First-principles data

Crystal & Symmetry & Case & Functional & Remark & Result \\
\hline
Ta5Mo3 & C2/m & (010) surface, 8.0 Å film & r2SCAN+SOC & - & work function 3.8 eV \\
H3CuZnO3Cl & P21/m & - & PBEsol+U & - & largest spin moment on one atom 0.676 μB \\
SrZrPdTe$_{3}$ & #11 & (010)-oriented surface, t$_{film}$ = 4.1 Å & r²SCAN & - & surface energy 0.4 J/m2 \\
Fe3B4 & Immm & (010) surface, 5.9 Å film & r²SCAN & - & density of states within about 0.2 eV of the Fermi level 0.377 states/eV per atom; spin polarisation near the Fermi level -35.57 %; largest spin moment on one atom 1.805 μB \\
CuSnSb & #216 & (110)-oriented surface, t$_{film}$ = 9.1 Å & r2SCAN+SOC & - & work function 4.5 eV \\
FeRh$_{4}$ZnSn$_{2}$ & #123 & - & r²SCAN & - & calculated band gap 0.0 eV \\
Li$_{4}$UO$_{5}$ & #87 & (110)-oriented surface, t$_{film}$ = 4.7 Å & GGA-PBEsol & - & ionization energy 5.2 eV \\
YbCuAl$_{2}$ & #12 & hafnium-on-ytterbium substitution (HfYb) (20-fold site), 1/9 substitution & GGA-PBEsol & - & substitution energy 0.9 eV \\
AuIn & #11 & - & GGA-PBEsol & doubtful: it relaxed to a cell whose proportions differ from the given one's by over 8% & density of states within about 0.4 eV of the Fermi level 0.290 states/eV per atom \\
Hf$_{3}$Co & #63 & neutral vacant cobalt site (VCo), supercell size: 24 atoms & r²SCAN & - & density of states within about 0.4 eV of the Fermi level 1.139 states/eV per atom \\
Na$_{2}$LaYTe$_{2}$S$_{2}$ & #10 & - & GGA-PBEsol & - & volume 29 Å³/atom \\
Ba$_{3}$CaMg & #63 & - & r2SCAN+SOC & - & formation energy 0.0 eV/atom \\
Cu5ZnO8 & F-43m & neutral Zn-on-Cu antisite (4-fold site), 28-atom cell & HSE & - & density of states within about 0.4 eV of the Fermi level 0.001 states/eV per atom; net spin moment of the cell 17 μB; largest spin moment on one atom 1.098 μB \\
D019 Ni$_{3}$In & - & gallium-on-indium substitution (GaIn), 1/6 substitution & mBEEF & - & density of states within about 0.4 eV of the Fermi level 0.689 states/eV per atom; spin polarisation near the Fermi level -42.19 %; net spin moment of the cell 6.639 μB; largest spin moment on one atom 0.428 μB \\
sodium aurate & #63 & (100)-oriented surface, t$_{film}$ = 9.0 Å & r2SCAN+D4 & - & calculated smallest direct gap 1.478 eV \\
TaCoTe$_{2}$ & #14 & free-standing 2D crystal, layer number N = 1 & r2SCAN+rVV10 & - & density of states within about 0.2 eV of the Fermi level 0.427 states/eV per atom \\